Computed values

rev-vdW-DF2 run on P2(ads) on NiAl(110) with Al/Ni termination (remark: some starts fell apart, so it may be short-lived) finished: shortest bond from adsorbate P to surface Ni = 2.21 Å, shortest bond from adsorbate P to surface Al = 2.46 Å, P-P bond length within the adsorbate = 2.21 Å
r2SCAN+rVV10 run on PH3 adsorbed on bare Ni(111), coverage 1.20 per nm², intact (remark: at best metastable, as a reacted form is lower in r2SCAN+rVV10) finished: shortest bond from adsorbate P to surface Ni = 2.11 Å, shortest bond from adsorbate H to surface Ni = 1.56 Å, largest change in P-H bond length on adsorption = 0.231 Å